DFT results

[LDA] tetragonal ScAgTe2 (space group P-421m): lowest zone-center optical phonon frequency (negative if imaginary) = 44.60 cm^-1
[PET-MAD-S 1.6 (machine-learned potential)] tetragonal SrGe3Si (space group I4mm): lowest zone-center optical phonon frequency (negative if imaginary) = 75.72 cm^-1
[PET-OMAD-S (machine-learned potential)] Cd4BeSeTe4 (space group I-4m2): lowest zone-center optical phonon frequency (negative if imaginary) = 28.65 cm^-1
[PET-OMAD-S (machine-learned potential)] tetragonal CdZnPb2Bi4 (space group I-4): lowest zone-center optical phonon frequency (negative if imaginary) = 18.27 cm^-1
[HISS] trigonal Tl4Bi (space group P-3m1): lowest zone-center optical phonon frequency (negative if imaginary) = 19.84 cm^-1
[PBEsol] monoclinic Rb2CaThO4 (space group P2/m), (010)-plane biaxial strain: +3.6%: lowest zone-center optical phonon frequency (negative if imaginary) = 28.49 cm^-1, mean high-frequency relative permittivity = 3.572, orientationally averaged refractive index in the long-wavelength limit = 1.890
[PET-OMAD-S (machine-learned potential)] γ-TiCu (space group P4/nmm), -2.4% biaxial strain in the (100) plane: lowest zone-center optical phonon frequency (negative if imaginary) = 174.3 cm^-1
[PBEsol] cubic K2SrOsO6 (space group Fm-3m): lowest zone-center optical phonon frequency (negative if imaginary) = -67.23 cm^-1